At the r2SCAN meta-GGA level, CsSmO2 in P6_3/mmc (remark: 4f levels left out) shows a calculated band gap of 3.35 eV.